Calculated properties

DFT-r2SCAN predicts that the (001) surface of HfZn3 (I4/mmm) has a surface energy of 1.6 J/m2.